At the r2SCAN+rVV10 level, SiCl4 adsorbed on bare α-Al2O3(1-102) (coverage 0.82 per nm², intact) (remark: a bond of the surface opens) shows a q_ads (Bader, net) of -0.05 e and an E_vac(after adsorption) − E_vac(before adsorption) of 0.66 eV. According to rev-vdW-DF2, CHCHCHCHC adsorbed on Si-terminated ZrSi2(021) (axes c < a < b) has a total net Bader charge summed over the adsorbate atoms of -2.43 e, a ΔΦ_ads at an area of 0.92 nm² per adsorbate of -0.70 eV and a largest harmonic frequency of the adsorbed species of 3090 cm-1. According to rev-vdW-DF2, CH₃N(C)CH(O)CHN(C)CH₃* on Co(0001) has a total net Bader charge summed over the adsorbate atoms of -1.39 e, a ΔΦ_ads at an area of 0.85 nm² per adsorbate of -1.40 eV and a largest harmonic frequency of the adsorbed species of 3038 cm-1. According to r2SCAN+rVV10, CF₂ adsorbate on a clean amorphous InGaZnO₄ substrate (undissociated, 0.86 molecules/nm²) (remark: one small patch, and a learned potential made the glass; at best metastable, as a reacted form is lower in r2SCAN+rVV10; a bond of the surface opens) has a q_ads (Bader, net) of 0.14 e and an E_vac(after adsorption) − E_vac(before adsorption) of 0.35 eV.